Computed values

Within ωB97M-V//PBE0-D3(BJ), the gas-phase reaction HfCp2Cl2 + H2O → HfCpCl2(OH) + CpH (remark: not checked against measurements; the barrier from the reactants' complex may be much higher) is found to have a ΔH‡ (298 K), one step, relative to separated reactants of 83.8 kJ/mol, a single-step Gibbs energy of the transition state relative to separated reactants at 298 K and 1 bar of 127 kJ/mol, a single-step Gibbs energy of the transition state relative to separated reactants at 500 K and 1 bar of 158 kJ/mol and a single-step Gibbs energy of the transition state relative to separated reactants at 700 K and 1 bar of 187 kJ/mol.
An As atom occupying an O lattice site (As_O) in wurtzite zinc(II) oxide in P6_3mc, hexagonal (charge +1, spin 1, about C1 symmetry, nucleus: Zn with 3 O at 1.92 Å and 1 As at 2.47 Å, 2.47 Å from the atom with the most spin) was studied in DD-PBE0 on HSE06 geometries, where its eQV_zz/h (⁶⁷Zn) equals 47.6 MHz and its Voronoi atomic spin population ρ equals 0.119 electrons.
Within PBEsol, wurtzite GaN with Ca on 8.33% of the cation sites and Si on 8.33% of the cation sites (stress-free, one quasi-random Ga40Ca4Si4N48 cell, lowest unconstrained path found for polarization reversal in 48 formula units) (remark: not checked against measurements) is found to have a polarization reversal barrier of 90.1 meV per formula unit.
CH3NCHC(CH2)O adsorbed on Ni/Si-terminated NiSi(010) (axes b < a < c) was studied in rev-vdW-DF2, where its d(C–N) in the adsorbate equals 1.46 Å.
an N dangling bond (backed by three Ga) with added H near the interface of SiO2 on the polar faces of GaN (1.0 Å into the GaN from interface 2, the N face, (000-1), of GaN against SiO2) was studied in HSE06 (remark: one site in one model; a lower structure may be missing; not checked against measurements), where its binding energy (positive if bound) relative to interstitial H 4.8 Å into the GaN (Fermi level at the VBM of GaN) equals 1.96 eV, its binding energy (positive if bound) relative to interstitial H 4.8 Å into the GaN (Fermi level at mid-gap of GaN) equals 3.56 eV and its binding energy (positive if bound) relative to interstitial H 4.8 Å into the GaN (Fermi level at the CBM of GaN) equals 2.88 eV.
The reaction MoO2Cl2 → MoO2Cl* + Cl* at a full inhibitor layer of bis(dimethylamino)dimethylsilane (bound by SiMe2(NMe2)2 → SiC4H12N* + C2H6N*; 1.3 per nm²), less one molecule per cell, on clean tungsten (110) surface (surface cell area 1.48 nm², p = 10 Pa) was studied in transition-state theory on r2SCAN+rVV10 (remark: not checked against measurements; an upper limit; with estimated vibrations), where its log10 of the reaction probability per impingement at T = 400 °C equals 0.0.
Within optB88-vdW//rev-vdW-DF2, the (111) surface of CoSi2 in Fm-3m (outer planes as cut: Si/Co/Si/Si at depths of 0.0/0.8/1.5/3.1 Å) (remark: not checked against measurements) is found to have a work function φ of 5.23 eV. In the lab, CoSi2 (Fm-3m) shows a work function of 4.62 eV (polycrystal).
Within r2SCAN+rVV10, tBuCOOH adsorbed on amorphous SiO2 with 4.1 Si-CH3 per nm² (0.69 intact molecules per nm²) (remark: one small patch, and a learned potential made the glass; at best metastable, as a reacted form is lower in r2SCAN+rVV10) is found to have a Bader charge on the adsorbate (net, positive for electron loss) of -0.02 e and a ΔE_vac on adsorption of 0.01 eV.
Within r2SCAN, 4H-silicon carbide in P6_3mc, hexagonal (4H polytype, quasicubic silicon site) is found to have a Si–C distance to the 4 nearest C neighbors of 1.88 Å and a Si–C bond-stretching force constant (4 nearest C neighbours) of 10.2 eV/Å².
Within rev-vdW-DF2 on r2SCAN+rVV10 geometries, one Sc atom on suspended single-layer h-BN with a 21.8° tilt GB made of 5-7 rings, B-B bonded (remark: not checked against measurements; assumes that the spin changes freely) is found to have a penetration barrier from above, relative to the landing site of 2.74 eV and a ΔE‡ for upward passage through the sheet, relative to the landing site on the lower face of 3.32 eV.
HCl precursor or reactant on a fluorinated monoclinic HfO2(-111) surface with 18.3 fluorine atoms per nm² (0.76 intact molecules per nm²) was studied in r2SCAN+rVV10 (remark: the surface is metastable, as it has a lower form; a bond of the surface opens), where its Bader charge on the adsorbate (net, positive for electron loss) equals 0.05 e and its ΔE_vac on adsorption equals 0.00 eV.
A Fe atom occupying a Zr lattice site (Fe_Zr) in monoclinic zirconium dioxide (charge +1, spin 5/2, about C1 symmetry, nucleus: Zr with 7 O at 2.04 to 2.29 Å, 3.15 Å from the atom with the most spin) was studied in DD-PBE0 on HSE06 geometries (remark: hardly checked against measurements for such a metal; the isotropic part lacks core polarization), where its anisotropic component (A∥ − A_iso)/2 of the ⁹¹Zr hyperfine tensor equals -0.53 MHz.